amorphous HfO2 with 6.7 OH per nm², reaction [C8H17S]* + HfCp(NMe2)3 → NMe2* + [C8H17S]Hf(C5H5)(NMe2)2 (HfCp(NMe2)3 = (cyclopentadienyl)tris(dimethylamido)hafnium) at a full inhibitor layer of 1-octanethiol (bound by OctSH + OH* → C8H17S* + H2O; 4.2 per nm²), less one molecule per cell,, 1.19 nm² cell, gas at 10 Pa; transition-state theory on r²SCAN+rVV10 (remark: not checked against measurements; from a constrained structure, not a true saddle; one patch of a glass that a learned potential made; with estimated vibrations); Arrhenius activation energy of the reaction from the adsorbed state at 250 °C: 1.26 eV; log10(A / s⁻¹) for the reaction from the adsorbed state at 250 °C: 8.1; log k (base 10, k in s⁻¹) for the surface reaction from the adsorbed state at 250 °C: -4.0; log10 of the back-reaction rate constant in s⁻¹ at 250 °C: 4.7; log10 of the probability of reaction per gas-surface collision at 250 °C: -15.5